First-principles data

Formula	Case	Functional	Remark	Result
α-cristobalite SiO2(101) slab bearing 4.9 single silanols (≡Si-OH) per square nanometer of surface	band of the skeletal bend at CH bonded to two C and Hf (mixed with the bend of CH bonded to two C and Hf; skeletal bend at Hf bonded to 10 C, Cl and O; the higher in wavenumber of 2 such; 4 modes per cell) at the reacting site before the step O-Hf(C5H5)2Cl* + H2O → O-Hf(C5H5)2(OH)* + HCl (earlier: HfCp2Cl2 binds at O-H and loses Cl as HCl), 1.6 nm² cell	rev-vdW-DF2	not checked against measurements	per-cell infrared absorption intensity for light polarized normal to the surface 1.0 km/mol
a-InGaZnO4 with 6.9 surface OH sites per nm²	band of the antisymmetric Zr-O stretch of OH bonded to In and Zr (mixed with the bend of OH bonded to In and Zr; one mode per cell) at the reacting site after the step O-ZrCl3* + H2O → O-ZrCl2(OH)* + HCl (earlier: ZrCl4 binds at O-H and loses Cl as HCl), 1.2 nm² cell	DFT-PBEsol	not checked against measurements; one small patch, and a learned potential made the glass; other bonds also changed, which the equation doesn't show; the product may have lower forms; rough, from few k-points	in-plane IR intensity per cell (x + y) 31 km/mol
clean Si(111)-2 × 2 bearing adatoms	band of the antisymmetric Si-H stretch of SiH3 bonded to Si (4 modes per cell) at the reacting site after the step Si2H6(g) → SiH3* + SiH3* (at an adatom and the nearest rest atom (bare Si and bare Si)), 1.5 nm² cell	r²SCAN+rVV10	not checked against measurements; the product may have lower forms	per-cell infrared absorption intensity for light polarized normal to the surface 1.5 km/mol
Ru(0001) (clean)	band of the up-and-down vibration of H bonded to three Ru (one mode per cell) at the reacting site after the step EtSH → SEt* + H* (EtSH dissociates at a bond to H), 1.0 nm² cell	DFT-PBEsol	not checked against measurements; the product may have lower forms	per-cell infrared absorption intensity for light polarized normal to the surface 0.2 km/mol
β-Si3N4(0001) with 6.0 NH2 and 6.0 NH per nm²	band of the symmetric N-H stretch of hydrogen-bonded NH2 bonded to Hf and Si (one mode per cell) at the reacting site after the step N-HfCl3* + N2H4 → N-HfCl2(NHNH2)* + HCl (earlier: HfCl4 binds at N-H and loses Cl as HCl), 1.5 nm² cell	rev-vdW-DF2	not checked against measurements; the product may have lower forms	per-cell infrared absorption intensity for light polarized normal to the surface 11 km/mol
adsorbate-free (0001) surface of the α polymorph of Al2O3	band of the rock of CH3 bonded to Si (the higher in wavenumber of 2 such; 2 modes per cell) at the reacting site after the step SiMe2(NMe2)2 → SiMe2(NMe2)* + NMe2*, 1.4 nm² cell	r²SCAN+rVV10	not checked against measurements; other bonds also changed, which the equation doesn't show; the product may have lower forms	per-cell infrared absorption intensity for light polarized normal to the surface 75 km/mol
hydroxylated monoclinic HfO2(001), with 7.6 bridging OH per nm²	band of the bend of OH bonded to three Hf (the higher in wavenumber of 2 such; one mode per cell) at the reacting site before the step O-H* + O-HfCl3* → (O)2HfCl2* + HCl (earlier: HfCl4 binds at O-H and loses Cl as HCl; one surface proton had also moved), 1.1 nm² cell	rev-vdW-DF2	not checked against measurements	per-cell infrared absorption intensity for light polarized normal to the surface 69 km/mol